Compound; Symmetry; Functional; Calculated energy gap [eV]
Hg2S; Pnma; hybrid DFT (HSE06); 1.24